Q: What does hybrid DFT (HSE06) give for ordered Mg0.25Cd0.75Te0.25S0.5Se0.25 (No. 6) (remark: doubtful: it includes the strain energy of another functional's geometry)?
A: The enthalpy of mixing ΔH_mix from the Pm end members MgCd3S3Se and MgCd3Te3Se is 21.00 meV atom⁻¹.